Compound & Symmetry & Theory & Result \\
\hline
PTO & #12 & HSE06 & calculated minimum direct band gap 3.69 eV; calculated energy gap including spin-orbit interaction 3.29 eV; calculated smallest same-k valence-to-conduction gap with SOC 3.55 eV \\
barium iron fluoride (BaFeF$_{5}$) & #14 & r²SCAN+U & calculated minimum direct band gap 3.79 eV \\
CsTl2Cu2F7 & Immm & HSE06 & calculated minimum direct band gap 3.65 eV; calculated energy gap including spin-orbit interaction 3.62 eV \\
barium indium plutonium oxide (Ba$_{2}$InPuO$_{6}$) & #2 & HSE06 & calculated minimum direct band gap 2.82 eV \\
Cs$_{2}$SSe$_{2}$Sn & #12 & HSE06 & calculated minimum direct band gap 3.00 eV; calculated energy gap including spin-orbit interaction 2.99 eV; calculated smallest same-k valence-to-conduction gap with SOC 2.99 eV \\
K2Os(NO)(NO2)2Cl3 & P21/m & HSE06 & calculated minimum direct band gap 3.77 eV; calculated energy gap including spin-orbit interaction 3.60 eV; calculated smallest same-k valence-to-conduction gap with SOC 3.69 eV \\
lithium silver selenide (LiAgSe) & #70 & HSE06 & calculated minimum direct band gap 2.37 eV; calculated energy gap including spin-orbit interaction 2.35 eV \\
Ac2BiIrO8 & P-1 & HSE06 & calculated minimum direct band gap 2.23 eV \\